Computed values

We ran r2SCAN+rVV10 on the band of the C-H stretch of CH3 bonded to N (the higher in wavenumber of 2 such; 4 modes per cell) at the reacting site after the step O-SiMe3* + Sn(NMe2)4 → O-Sn(NMe2)3* + SiMe3(NMe2) (earlier: SiMe3(NMe2) binds at O-H and loses NMe2 as HNMe2) on α-cristobalite SiO2(101) with 4.9 single silanols per nm² (1.6 nm² cell) (remark: such values missed their lab check in r2SCAN+rVV10; the product may have lower forms) and found that its minimum harmonic wavenumber among the band's modes is 2994 1/cm and its ω$_{harm}$ (highest mode of the band) is 3060 1/cm.